Simulation summary

[r2SCAN+rVV10] orthorhombic PdAu4Al (No. 38): DOS within ~0.4 eV of EF = 0.316 states/eV per atom
[HISS] TaMoS3Te (Imm2), neutral Mo-on-Te antisite, 24-atom cell (remark: doubtful: the cell, or its vacuum, may be too small for this result): DOS within ~0.4 eV of EF = 0.140 states/eV per atom
[r2SCAN] trigonal SrLa3Al8 (No. 156), Si substitutional on Al (site 1 of 4), site fraction 1/24: DOS within ~0.4 eV of EF = 0.552 states/eV per atom
[PBEsol] orthorhombic Mg5ZnGa6 (No. 71): DOS within ~0.4 eV of EF = 0.354 states/eV per atom, Hill-averaged shear modulus GH = 22.02 GPa, aggregate Young's modulus Y (VRH) = 58.13 GPa, Hill-averaged Poisson ratio = 0.320, polycrystalline P-wave velocity = 4.221 km s⁻¹, aggregate shear-wave velocity VS = 2.173 km s⁻¹
[r2SCAN] tetragonal La2PdZnAs2O2 (No. 115): DOS within ~0.4 eV of EF = 0.378 states/eV per atom
[PBEsol] monoclinic Mg3Pb3Cu4In4 (No. 12): DOS within ~0.4 eV of EF = 0.341 states/eV per atom, energy relative to the composition-weighted average of Mg3Cu2In2 and Pb3Cu2In2 in their Cmmm forms = -16.69 meV atom⁻¹
[r2SCAN] hexagonal ZrRh6Ge4 (No. 187), Sn substitutional on Ge (6-fold site), 8.33% Sn substitution: DOS within ~0.4 eV of EF = 0.453 states/eV per atom
[HSE06] CsCl-type osmium monosilicide: DOS within ~0.4 eV of EF = 0.105 states/eV per atom
[r2SCAN+rVV10] Y6Co2Zn (Immm): DOS within ~0.4 eV of EF = 0.975 states/eV per atom
[HSE12s] triclinic YCu3P2 (No. 2), neutral native Cu interstitial, supercell of 24 atoms: DOS within ~0.4 eV of EF = 0.193 states/eV per atom
[HSE06] monoclinic NbTi3O8 (No. 8), neutral vacant Ti site (site 1 of 3), supercell of 36 atoms: DOS within ~0.4 eV of EF = 0.281 states/eV per atom
[PBEsol] Zr3PtCu2Al3 (P31m), neutral Zr vacancy, 27-atom cell: DOS within ~0.4 eV of EF = 0.649 states/eV per atom
[LDA] Ti2Ir9Ni (P4/mmm), neutral H interstitial, 48-atom cell: DOS within ~0.4 eV of EF = 0.920 states/eV per atom
[PBEsol] hexagonal Co3Ni (No. 194): DOS within ~0.4 eV of EF = 0.831 states/eV per atom, spin polarisation near the Fermi level = -53.37 %, maximum spin magnetic moment on a single atom = 1.691 μ_B
[optB86b-vdW] rock-salt TiC (Fm-3m): DOS within ~0.4 eV of EF = 0.158 states/eV per atom
[HISS] monoclinic Pd2SnTe3Se3 (No. 8), neutral H in an interstitial position, supercell of 27 atoms: DOS within ~0.4 eV of EF = 0.326 states/eV per atom
[PBEsol] A15 Cr3Pt (Pm-3n), Sn substituting for Pt, 1 in 8: DOS within ~0.4 eV of EF = 1.257 states/eV per atom
[PBEsol] orthorhombic Nb3V2W3 (No. 65): DOS within ~0.4 eV of EF = 1.031 states/eV per atom, Hill-averaged shear modulus GH = 57.00 GPa, aggregate Young's modulus Y (VRH) = 158.1 GPa, max. Γ phonon freq. (computed cell) = 268.2 cm⁻¹, energy relative to the composition-weighted average of V5W3 and Nb5W3 in their Cmmm forms = 28.23 meV atom⁻¹, Hill-averaged Poisson ratio = 0.387
[HISS] tetragonal La2Pd3AlSi4 (No. 115), neutral Si-on-Pd antisite defect (5-fold site), supercell of 30 atoms: DOS within ~0.4 eV of EF = 0.237 states/eV per atom
[MS0] monoclinic BaAu2Al3 (No. 12): DOS within ~0.4 eV of EF = 0.408 states/eV per atom
[HSE06] distorted 1T-niobium ditelluride, Na substitutional on Nb (site 2 of 2), site fraction 1/9: DOS within ~0.4 eV of EF = 0.335 states/eV per atom
[r2SCAN+rVV10] rhombohedral Zr3N (No. 167), neutral vacant N site, supercell of 32 atoms: DOS within ~0.4 eV of EF = 0.748 states/eV per atom
[SG4] orthorhombic YCo2Ge2 (No. 67): DOS within ~0.4 eV of EF = 0.769 states/eV per atom
[TASK] tetragonal Ca2Pd3AuAs4 (No. 115): DOS within ~0.4 eV of EF = 0.316 states/eV per atom